| compound | system | theory | remark | out-of-plane polar shift between the cation and anion sublattices at cation layer 1 [angstrom] | out-of-plane polar shift between the cation and anion sublattices at cation layer 2 [angstrom] | out-of-plane polar shift between the cation and anion sublattices at cation layer 3 [angstrom] | out-of-plane polar shift between the cation and anion sublattices at cation layer 4 [angstrom] | out-of-plane polar shift between the cation and anion sublattices at cation layer 5 [angstrom] | out-of-plane polar shift between the cation and anion sublattices at cation layer 6 [angstrom] |
|---|---|---|---|---|---|---|---|---|---|
| ferroelectric Pca2_1 Hf0.5Zr0.5O2(111) film sandwiched between Ru(0001) electrodes under short-circuit conditions | 6 cation planes thick, ordered alloy, hcp Ru strained to fit the film, abrupt single-domain model, polarization counted from cubic fluorite, polarized from bottom to top, with one added H atom in the bottom electrode, one per 45 Å², neutral cell, planes counted from the interface that the polarization points away from | r2SCAN+rVV10 | not checked against measurements | 0.15 | 0.19 | 0.18 | 0.18 | 0.18 | 0.23 |
| T-phase (P4mm) PbTiO3 (001) layer between two grounded Pt (001) contacts | 17 cation planes thick, ending in TiO2, fcc Pt strained to fit the film, abrupt single-domain model, with Nb in place of all the outermost cations at its top interface, polarized away from the top interface, planes counted from the interface that the polarization points away from | r2SCAN+rVV10 | not checked against measurements | 0.08 | 0.53 | 0.35 | 0.49 | 0.35 | 0.49 |